{"formula": "a-InGaZnO₄ (cooling rate 270 K/ps)", "case": "Ga atom (bonded to 4 O; 2.83 Å from the defect) at an O vacancy holding one H (charge +1; as H on metal; the missing O was bonded to 2 In and 2 Zn; nearest metals Zn at 1.8 Å, Zn at 1.8 Å, In at 2.6 Å, In at 2.7 Å and Ga at 2.8 Å)", "xc": "r²SCAN", "remark": "such values missed their lab check; a learned potential made the glass", "C_Q(⁷¹Ga) [MHz]": -17.1, "quadrupole asymmetry parameter η": 0.36}